Calculated properties

[RPBE//rev-vdW-DF2] reaction between adsorbed cyclo[C(CH(CH3)2)CH(O)CHC(CH2)CHCH] and adsorbed O that yields adsorbed cyclo[C(C(CH3)2)CH(O)CHC(CH2)CHCH] and OH on Ru(0001): ΔE‡ from the separately adsorbed reactants = 1.57 eV
[r2SCAN+rVV10//rev-vdW-DF2] H-transfer step HCOOH(ad) + hfac(ad) → HCOO(ad) + hfacH(ad) on the (211) facet of Rh, Hhfac: hexafluoroacetylacetone (enol), hfac: hexafluoroacetylacetonate (remark: the same calculation in rev-vdW-DF2 missed its lab check; the slab's lower magnetic state isn't used): ΔE‡ from the separately adsorbed reactants = 0.14 eV
[optB88-vdW//rev-vdW-DF2] reaction Mo((CH3)3CN)2Cl2* + SiH3* → Mo((CH3)3CN)2Cl* + SiH3Cl* on Mo(110) (remark: the same calculation in rev-vdW-DF2 missed its lab check; only an estimate, as no saddle converged; the top lies below the separated reactants or products): ΔE‡ from the separately adsorbed reactants = 0.89 eV
[r2SCAN+rVV10//rev-vdW-DF2] CH3OH* + F* → CH3O* + HF* over Ir(111) at an F precoverage of 11.6 per nm², 1.03 nm² cell (remark: the same calculation in rev-vdW-DF2 missed its lab check on clean surfaces' barriers; only an estimate, as no saddle converged): ΔE‡ from the separately adsorbed reactants = 0.48 eV, E_TS(covered) − E_TS(clean), both relative to the gas phase = -1.07 eV